Relaxed structures from a DFT study of these cases:
- rutile TiO2 with 2 Al for Ti and 2 Cl for O in 8 formula units; lowest arrangement found, stress-free
- anatase TiO2 with 2 Al for Ti and 2 Cl for O in 8 formula units; lowest arrangement found, stress-free
- α-PbO2-type TiO2 with 2 Al for Ti and 2 Cl for O in 8 formula units; lowest arrangement found, stress-free
- brookite TiO2 with 2 Al for Ti and 2 Cl for O in 8 formula units; lowest arrangement found, stress-free

They can include metastable forms, forms that only their symmetry keeps from distorting, and reference structures, such as a clean host or a free molecule. Many lattices were held, and may come from another functional. Learned potentials proposed many of the starting structures, and made any amorphous part.

A crystal, started in the columbite structure (AlTi3O7Cl), loosely relaxed in PBEsol with the lattice free:
{"group": "P-1", "cell": {"a": 4.958, "b": 6.778, "c": 7.78, "alpha": 82.32, "beta": 85.56, "gamma": 88.8}, "sites": [["Al", "2i", 0.2406, 0.082, 0.0406], ["Cl", "2i", 0.43, 0.0687, 0.3199], ["O", "2i", 0.0237, 0.5871, 0.3076], ["O", "2i", 0.0645, 0.0525, 0.8404], ["O", "2i", 0.0749, 0.3276, 0.0573], ["O", "2i", 0.0885, 0.8249, 0.5606], ["O", "2i", 0.4171, 0.3408, 0.551], ["O", "2i", 0.4185, 0.8297, 0.0488], ["O", "2i", 0.4395, 0.5419, 0.84], ["Ti", "2i", 0.1556, 0.1407, 0.6087], ["Ti", "2i", 0.2202, 0.5963, 0.0833], ["Ti", "2i", 0.2889, 0.5858, 0.6361]]}

A crystal, started in the columbite structure (2 Al, 2 Cl, 14 O and 6 Ti atoms), relaxed in PBEsol with the lattice free:
24
Lattice="-0.5118 -0.0608 4.8213 4.7279 6.3497 -0.5446 -4.9588 6.5377 0.4028" pbc="T T T"
O 3.571 6.043 -0.408
O 0.871 10.64 0.007
Al 2.22 5.811 0.844
Ti -0.336 7.511 0.947
Ti -0.177 1.246 1.063
O 3.25 7.014 1.872
O 0.9 6.103 2.115
O 1.005 8.812 2.117
O 1.022 1.9 2.243
Al -3.239 4.149 2.191
O -1.424 7.123 2.44
Cl -1.731 10.552 2.411
O -1.505 4.304 2.455
O -3.838 5.66 2.989
Ti 1.949 7.617 3.194
Ti -0.578 5.54 3.261
Ti -2.887 7.419 3.733
Ti -0.371 11.813 3.857
Cl 0.71 4.024 4.539
O 0.725 7.007 4.579
O -1.655 6.059 4.737
O -1.721 2.253 4.843
O -1.884 8.543 4.818
O -4.318 7.088 5.046

A crystal, started in the columbite structure (2 Al, 2 Cl, 14 O and 6 Ti atoms), loosely relaxed in r2SCAN+rVV10 with the lattice free:
24
Lattice="-0.4992 -0.0647 4.8204 4.7463 6.2776 -0.5363 -4.936 6.4313 0.3854" pbc="T T T"
O 3.591 5.967 -0.392
O 0.938 10.472 -0.019
Al 2.246 5.728 0.853
Ti -0.311 7.423 0.944
Ti -0.177 1.257 1.072
O 3.274 6.926 1.884
O 0.928 6.005 2.117
O 1.025 8.704 2.112
Al -3.196 4.081 2.15
O 1.016 1.913 2.254
O -1.471 4.196 2.431
O -1.4 7.017 2.431
Cl -1.684 10.371 2.403
O -3.81 5.571 2.954
Ti 1.974 7.527 3.206
Ti -0.553 5.43 3.252
Ti -2.855 7.332 3.719
Ti -0.315 11.637 3.842
Cl 0.737 3.934 4.558
O 0.758 6.905 4.588
O -1.629 5.96 4.725
O -1.73 2.245 4.849
O -1.839 8.445 4.804
O -4.283 6.983 5.035

A crystal, started in the columbite structure (2 Al, 2 Cl, 14 O and 6 Ti atoms), loosely relaxed in LDA with the lattice free:
24
Lattice="-0.5147 -0.0451 4.7719 4.7226 6.22 -0.5234 -4.8694 6.3456 0.4301" pbc="T T T"
O 3.561 5.895 -0.39
O 0.954 10.382 -0.03
Al 2.237 5.64 0.869
Ti -0.269 7.356 0.994
Ti -0.145 1.203 1.097
O 3.285 6.81 1.915
Al -3.185 4.05 2.136
O 0.928 5.94 2.129
O 1.044 8.601 2.097
O 1.006 1.944 2.236
Cl -1.63 10.212 2.422
O -1.472 4.176 2.451
O -1.371 6.972 2.451
O -3.797 5.571 2.898
Ti 1.982 7.434 3.219
Ti -0.543 5.392 3.269
Ti -2.803 7.27 3.746
Ti -0.32 11.565 3.795
Cl 0.713 3.883 4.527
O 0.745 6.836 4.566
O -1.623 5.922 4.723
O -1.723 2.211 4.845
O -1.808 8.393 4.803
O -4.241 6.928 5.017
